DFT results

Task: estimate the MACE-MPA-0 (machine-learned potential) result for LuAlTa$_{2}$O$_{8}$ (No. 3) (remark: doubtful: the cell and its end members may not have kept one structure).
Answer: energy of mixing from LuTaO4 and AlTaO4 in the P2/c structure 33.59 meV/atom